{"compound": "α-cristobalite SiO2(101) with 4.9 single silanols per nm²", "system": "reaction O-GaMe2* + H2O → O-GaMe(OH)* + CH4 (co-reactant's ligand exchange; following O-H* + GaMe3 → O-GaMe2* + CH4; the grafted Ga is bonded to one O and one OH of the surface), 1.63 nm² cell", "method": "r2SCAN+rVV10", "q_Bader of the reacting Ga atom at the TS [e]": 1.68, "q_Bader of the reacting C atom at the TS [e]": -0.49}
{"compound": "gaseous Ni(CH2CHCH2)2", "system": "10 Pa in 100 Pa of N2", "method": "unimolecular rate theory on PBE0-D3(BJ)", "remark": "the same calculation in ωB97M-V missed its lab check on main-group rates; the fastest channel needs a change of spin, so may be far slower", "common logarithm of the upper bound to the total one-step unimolecular thermal decomposition rate in s⁻¹ at 100 °C": -18.7, "common logarithm of the upper bound to the total one-step unimolecular thermal decomposition rate in s⁻¹ at 200 °C": -11.0, "common logarithm of the upper bound to the total one-step unimolecular thermal decomposition rate in s⁻¹ at 300 °C": -6.0, "common logarithm of the upper bound to the total one-step unimolecular thermal decomposition rate in s⁻¹ at 400 °C": -2.5, "T(k_tot,upper = 0.01 s⁻¹) for one-step unimolecular decomposition [°C]": 415}
{"compound": "amorphous 1:4:1 indium-gallium-zinc oxide", "system": "Ga atom (neighbours O at 1.86, 1.86, 1.93, 1.95 and 1.98 Å; nearest metal In at 2.99 Å; 2.12 Å from the defect) at an O vacancy (charge +1; the missing O was bonded to 1 In and 3 Ga; nearest metals Ga at 1.8 Å, Ga at 2.1 Å, Ga at 2.5 Å, In at 2.5 Å and Ga at 3.2 Å)", "method": "DFT-r2SCAN", "remark": "a learned potential made the glass; this form is never the stable one in HSE06", "s-like net spin within the atom's PAW radius [electrons]": 0.000, "p-orbital spin population in the atom's PAW sphere [electrons]": 0.002, "local d spin magnetization in the PAW sphere [electrons]": 0.003}
{"compound": "tetragonal GeO2", "system": "defect pair of a Ge monovacancy and interstitial H (V_Ge–H_i), charge -2, spin 1/2, about Cs symmetry, nucleus: Ge with 6 O at 1.76 to 1.97 Å, 1.91 Å from the atom with the most spin", "method": "r2SCAN on HSE06 geometries", "nuclear quadrupole coupling constant CQ of ⁷³Ge [MHz]": 27.4, "net unpaired spin inside the atomic Voronoi polyhedron [electrons]": -0.009}
{"compound": "cyclopentadiene adsorbed on Ir(111)", "method": "optB88-vdW//rev-vdW-DF2", "remark": "the same calculation in rev-vdW-DF2 missed its lab check on binding energies", "harmonic Gibbs free energy of adsorption at 10 Pa and 200 °C [eV]": -0.91, "harmonic Gibbs free energy of adsorption at 10 Pa and 300 °C [eV]": -0.62, "harmonic Gibbs free energy of adsorption at 10 Pa and 400 °C [eV]": -0.33}
{"compound": "monoclinic HfO2", "space_group": "P2_1/c, monoclinic", "system": "defect pair of a Si-for-Hf substitution and interstitial N (Si_Hf–N_i), charge +1", "method": "DFT-r2SCAN", "remark": "such values missed their lab check", "ΔEB(O 1s) w.r.t. perfect bulk (initial-state approx., 1 atom, 3.9 Å from defect center) [eV]": 0.05, "ΔEB(O 1s) w.r.t. perfect bulk (initial-state approx., 1 atom, 4.0 Å from defect center) [eV]": 0.20, "ΔEB(O 1s) w.r.t. perfect bulk (initial-state approx., 1 atom, 4.3 Å from defect center) [eV]": 0.44}
{"compound": "amorphous In-Ga-Zn oxide (In:Ga:Zn = 4:2:3)", "system": "In atom (neighbours O at 2.05, 2.13, 2.14 and 2.34 Å; H at 1.77 Å; nearest metal Ga at 3.16 Å; 1.77 Å from the defect) at an O vacancy holding two H (charge 0; as two H on metals; the missing O was bonded to 3 In; nearest metals In at 2.0 Å, In at 2.2 Å, In at 2.3 Å, Ga at 3.0 Å and Zn at 3.1 Å)", "method": "LAK on r2SCAN geometries", "remark": "such values missed their lab check, which had only other elements; a learned potential made the glass", "¹¹⁵In NQCC (C_Q) [MHz]": -147, "electric field gradient asymmetry parameter": 0.44}
{"compound": "H interstitial in amorphous In-Ga-Zn-O (In:Ga:Zn = 1:3:2)", "system": "mean over samples", "method": "HSE06 (relaxed in HSE06)", "remark": "a learned potential made the glass; not checked against measurements; the RPA puts such levels lower in energy", "(+1/-1) CTL below the CBM (minimum-energy site for each charge, hydridic H only at -1) [eV]": -0.57}
{"compound": "clean Si(001)-2×1, with its top layer of Sb", "system": "reaction P (adatom) + Sb (top layer) → P (top layer) + Sb (adatom) (incorporation of an adatom), 2.36 nm² cell", "method": "r2SCAN+rVV10", "remark": "not checked against measurements; includes a rearrangement of the surface", "reaction energy for incorporation (negative = exothermic) [eV]": -0.89}
{"compound": "MoOCl2 adsorbed on the (110) facet of tetragonal-phase MoSi2 terminated by molybdenum and silicon", "method": "RPBE//rev-vdW-DF2", "remark": "the same calculation in rev-vdW-DF2 missed its lab check", "binding energy to the surface (negative if bound) [eV]": -2.73, "reaction energy to form it from solid molybdenum and gaseous HCl, H2O and H2 [eV]": -2.15}
{"compound": "clean W(110) surface", "system": "reaction WCl5 → WCl4* + Cl* at a full inhibitor layer of acetic acid (bound by AcOH → C2H3O2* + ½ H2; 7.4 per nm²), 1.48 nm² cell, gas at 10 Pa", "method": "transition-state theory on optB88-vdW//r2SCAN+rVV10", "remark": "not checked against measurements; from a constrained structure, not a true saddle; the adsorbed precursor is ionized, so this holds only at about one per cell; the final products' energy is unknown; with estimated vibrations", "lg(r_net / s⁻¹) per site, competing pathways excluded, T = 250 °C": -40.6, "lg(r_net / s⁻¹) per site, competing pathways excluded, T = 400 °C": -31.7, "lg(r_net / s⁻¹) per site, competing pathways excluded, T = 550 °C": -26.0}
{"compound": "a 6-atom Ni cluster on Mo(110)", "system": "lowest flat-lying form", "method": "r2SCAN+rVV10", "minimum Ni–Ni distance within the cluster [Å]": 2.49, "shortest distance to a surface Mo atom [Å]": 2.33, "cluster charge by Bader (QTAIM) partitioning [e]": -2.00, "Hirshfeld net spin population N↑ − N↓ of the cluster [μ_B]": 0.0, "adhesion energy from a single-point free-cluster reference at the supported geometry (positive if bound) [eV]": 18.03}
{"compound": "gas-phase dissociative electron attachment e⁻ + Ga(acac) → Ga⁻ + acac", "system": "acac: acetylacetonato", "method": "PBE0-D3(BJ)//ωB97X-D3(BJ)", "remark": "not checked against measurements; an atom's spin-orbit lowering may be too small", "thermochemical threshold Eth(0 K) [eV]": 3.92}
{"compound": "melt-quenched amorphous InGaZnO4 (quench rate 3 K/ps)", "system": "O atom (bonded to 1 In, 1 Ga and 1 Zn; 2.79 Å from the defect) at an O vacancy holding two H (charge +2; as one H on metal and a hydroxyl; the missing O was bonded to 1 In, 1 Ga and 2 Zn; nearest metals Ga at 1.9 Å, Zn at 2.1 Å, Zn at 2.5 Å, In at 2.6 Å and Ga at 3.5 Å)", "method": "HSE06 on r2SCAN geometries", "remark": "such values missed their lab check; a learned potential made the glass; includes a lasting rearrangement of the glass", "¹⁷O quadrupole coupling constant (C_Q) [MHz]": 5.48}
{"compound": "AlN", "space_group": "P63mc", "system": "wurtzite structure, under a constant hydrostatic tension of 2 GPa, in shear on (0001) along [1-100], other stresses relaxed, stress and strain counted from the hydrostatic state", "method": "DFT-r2SCAN", "shear-induced dilatation at 1.4% shear strain [%]": 0.0, "shear-induced dilatation at 3.5% shear strain [%]": 0.0, "shear-induced dilatation at 7% shear strain [%]": 0.0, "shear-induced dilatation at 10.5% shear strain [%]": -0.1, "shear-induced dilatation at 14% shear strain [%]": -0.3, "shear-induced dilatation at 17.5% shear strain [%]": -0.5}
{"compound": "AlCl3 adsorbed on chlorinated α-Al2O3(0001), with 5.1 terminal Cl and 5.1 bridging OH per nm²", "system": "coverage 0.73 per nm², intact", "method": "r2SCAN+rVV10", "remark": "not checked against measurements; counts from the monomer, though the vapour can be largely dimers", "ΔE_ads (negative means binding) [eV]": -0.74}
{"compound": "h-BN-like AlN with 33.3% Gd substitution on the cation sublattice, layers constrained to be planar", "system": "stress-free, one quasi-random Al32Gd16N48 cell", "method": "DFT (LDA)", "remark": "not checked against measurements", "cell length a [Å]": 3.514, "lattice parameter c [Å]": 4.555}
{"compound": "decomposition of surface-bound CHNH2 to CHNH* and H* on Ru/Si-terminated CsCl-type RuSi (110)", "method": "harmonic transition-state theory on optB88-vdW//rev-vdW-DF2", "remark": "the same calculation in rev-vdW-DF2 missed its lab check on barriers", "decadic logarithm of the forward rate coefficient in s⁻¹ at 200 °C": 2.5, "decadic logarithm of the forward rate coefficient in s⁻¹ at 300 °C": 4.3, "decadic logarithm of the forward rate coefficient in s⁻¹ at 400 °C": 5.6, "log10 kb (s⁻¹ per site, unit coverages) at 300 °C": 4.8}
{"compound": "zinc-blende Si0.5Ge0.5", "space_group": "F-43m, cubic", "system": "interstitial Mn (Mn_i), an ordered alloy, net spin 4 μB at charge +1 and 3 μB at charge 0", "method": "DFT-HSE06", "remark": "the spin is unsure; such barriers missed their lab check, and real ones can be far lower", "Eb (Marcus), electron capture, q = +1 [eV]": 0.00, "Marcus hole-capture barrier, q = 0 [eV]": 2.39}
{"compound": "TiC", "space_group": "Fm-3m, cubic", "system": "B bound to the C vacancy, B next to 6 Ti, including the vacancy's formation, B taken from B2H6 with release of H2, removed C referred to the pure element", "method": "RPBE on rescaled r2SCAN geometries", "remark": "not checked against measurements", "heat of solution without zero-point correction [eV]": 1.27, "energy of dissolution (r2SCAN ZPVE included) [eV]": 0.95}
{"compound": "hydrogen-passivated Si(100)-2×1 surface with a single H on every dimer atom", "system": "C atom (in C4H13N2Si; bonded to 3 H and N; one of 4 alike) of the adsorbed product of the step Si-H* + SiH(NMe2)3 → Si-SiH(NMe2)2* + HNMe2, coverage 0.85 per nm²", "method": "PBEsol ΔSCF on r2SCAN+rVV10 geometries", "remark": "its lab check passed, but had no case like this; the product may have lower forms", "EB(C 1s) (adsorbate-free surface E_vac = 0, calibrated to one experimental line) [eV]": 289.98}
{"compound": "single Ir adatom at a square-microfacet (A-type) step on the Co(0001) surface", "method": "transition-state theory on r2SCAN+rVV10 with RPBE's prefactor", "remark": "this method missed its lab check on barriers; the prefactor is assumed, and may be tenfold off; only a scale, as the barrier is under 3 kT", "kex,down per path (T = 250 °C) [s⁻¹]": 1.4e+11, "kex,down per path (T = 400 °C) [s⁻¹]": 2.5e+11}
{"compound": "gas-phase dissociative electron attachment e⁻ + Nb(NtBu)H2 → NbH2 + NtBu⁻", "method": "r2SCAN-D4//ωB97X-D3(BJ)", "remark": "not checked against measurements", "thermochemical threshold Eth(0 K) [eV]": 5.26}
{"compound": "S_1 on Ru(0001)", "method": "r2SCAN+rVV10", "remark": "this method missed its lab check on barriers; the program warned about an electronic state", "adatom migration barrier for hopping in the most favorable direction [eV]": 0.508}
{"compound": "reaction Ni(iPr-amd)2* + H* → Ni(iPr-amd)* + HiPr-amd* on Ni-terminated δ-Ni2Si(100) (axes b < a < c)", "system": "HiPr-amd: N,N'-diisopropylacetamidine, iPr-amd: N,N'-diisopropylacetamidinate", "method": "optB88-vdW//rev-vdW-DF2", "remark": "this method puts whole depositions too far uphill", "reaction energy for separately adsorbed reactants and products [eV]": -1.70}
{"compound": "a-SiCN:H (21 at.% H, Si46N32C26H28)", "system": "reaction Si-N + HF → Si-F + H-N of one molecule with one Si-N bond, at one 1.73 Å bond picked as typical, with the attacked Si bonded to 2 N and 2 C, and the leaving N to 3 Si at angles of 121° and 122° to the bond", "method": "PBE0-D3(BJ) on r2SCAN+rVV10 geometries", "remark": "not checked against measurements; the glass is a bond-switching model; this glass's gap and easiest reactions may be those of defects", "reactant complex energy with respect to the isolated molecule and the empty glass [eV]": -0.29}
{"compound": "(0001)-oriented β-Si3N4 with surface concentrations of 6.0 × 10¹⁴ NH2/cm² and 6.0 × 10¹⁴ NH/cm²", "system": "Xe atom (no bond to the surface) of reacted XeF2 (split into Xe (with no bond to the surface), F (with no bond to the surface) and F (on Si)), coverage 0.67 per nm²", "method": "HSE06 ΔSCF on r2SCAN+rVV10 geometries", "remark": "its lab check passed, but had no case like this; other products may be lower", "EB(Xe 3d5/2) (adsorbate-free surface E_vac = 0, calibrated to one experimental line) [eV]": 674.24}
{"compound": "rutile-structured TiO2 with 1 indium substituted for titanium and 1 interstitially incorporated lithium per 8 formula units", "system": "lowest arrangement found, stress-free, space group P1, the ideal rutile cell's axes a ≤ b, single domain at 0 K and fixed strain", "method": "DFT-PBEsol", "remark": "the same calculation in r2SCAN+rVV10 missed its lab check; functionals disagree on how polar it is; the cell is polar, so this may be a frozen ferroelectric's response; undoped rutile TiO2 comes out much too soft", "lowest principal static k-value": 31.3, "middle principal value of the diagonalised static permittivity tensor": 89.1, "maximum principal static relative permittivity": 121}
{"compound": "interface model of orthorhombic Hf0.5Zr0.5O2(100) on a-SiO2", "system": "Hf atom (bonded to 8 O at 2.07 to 2.51 Å; 1.1 Å into the orthorhombic Hf0.5Zr0.5O2 from the interface) in a stack", "method": "HSE06 ΔSCF", "remark": "atoms' shifts narrowly missed their lab check; one small model of the interface; the alloy is an ordered stand-in; the frozen core made Hf's shifts 21% too large in test molecules", "Hf 4f core-level shift relative to the mean binding energy inside orthorhombic Hf0.5Zr0.5O2 [eV]": 0.41}
{"compound": "reaction Ru(OAc)(g) + e⁻ → Ru⁺(g) + OAc(g) + 2e⁻", "method": "B2GP-PLYP-D3(BJ)//ωB97X-D3(BJ)", "remark": "not checked against measurements; an atom's spin-orbit lowering may be too small", "thermochemical threshold Eth(0 K) [eV]": 10.77}
{"compound": "one Ag atom on free-standing monolayer 1H-MoS2 with three empty S columns about one ring", "system": "where it lands", "method": "r2SCAN+rVV10", "atoms-in-molecules (AIM) charge on Ag [e]": 0.01, "m_Hirshfeld(Ag) [μ_B]": 0.02, "M_tot [μ_B]": 1, "shortest Ag-Mo distance [Å]": 2.75}
{"compound": "β-Ga2O3", "space_group": "C2/m, monoclinic", "system": "W-for-Ga substitution (W_Ga), on the Ga site with 6 O neighbours at a mean 2.00 Å, net spin 0 μB at charge +3 and 1 μB at charge +2", "method": "DD-r2SCAN", "E(3+/2+) - E_VBM [eV]": 2.48, "E_CBM - E(3+/2+) [eV]": 3.06}